DFT results

Within r2SCAN+U, CoPdO4 (space group P21/c) is found to have a theoretical E_g of 0.00 eV.